[r2SCAN] Au substituting for Si at the Σ5 (210)[001] symmetric tilt grain boundary in diamond-cubic Si, most stable site, charge 0, one solute atom per 0.99 nm²: shortest Au-Si distance from the solute = 2.38 Å, Bader charge of the Au solute = -1.19 e, Hirshfeld magnetic moment of the Au solute = 0.17 μB, Voronoi volume of the Au solute = 21.7 Å³